Q: What does vdW-DF2 give for a neutral Zn-on-Sn antisite (site 2 of 4) in a sheet of MgSn4ZnO6 (36-atom cell, from the pure elements) (remark: doubtful: it includes the strain energy of another functional's geometry)?
A: The formation energy is 0.49 eV.

Q: What does DFT-HSE06 give for a neutral native Zn interstitial (Znᵢ) in hexagonal MgCdZnO₃ in No. 186 (48-atom cell, from the pure elements) (remark: doubtful: it includes the strain energy of another functional's geometry)?
A: The formation energy is 2.77 eV.

Q: What does DFT-PBEsol give for the neutral Ga vacancy (V_Ga) in hexagonal Ti₆CuGa₂ in No. 189 (27-atom cell, from the pure elements)?
A: The formation energy is 2.80 eV.

Q: What does OFR2 give for a neutral Mo vacancy (site 3 of 3) in Nb6Mo5Al in C2/m (24-atom cell, from the pure elements) (remark: doubtful: it includes the strain energy of another functional's geometry)?
A: The formation energy is 2.80 eV.

Q: What does DFT-HSE06 give for the neutral Te vacancy (V_Te) (site 1 of 3) in monoclinic ordered PbSe₀.₂₅Te₀.₇₅ in No. 12 (48-atom cell, from the pure elements) (remark: doubtful: it includes the strain energy of another functional's geometry)?
A: The formation energy is 2.34 eV.

Q: What does DFT-r2SCAN give for the neutral Y vacancy (V_Y) (site 2 of 2) in rhombohedral Y₂Sc₂GaN₅ in No. 160 (30-atom cell, from the pure elements)?
A: The formation energy is 9.08 eV.

Q: What does r2SCAN+D3(BJ)-ATM give for the neutral Sb vacancy (V_Sb) (site 1 of 2) in trigonal ordered AlAs₀.₅Sb₀.₅ in No. 156 (32-atom cell, from the pure elements)?
A: The formation energy is 3.71 eV.

Q: What does r2SCAN+rVV10 give for neutral interstitial F (Fᵢ) in rock-salt indium mononitride (32-atom cell, from the pure elements)?
A: The formation energy is 1.77 eV.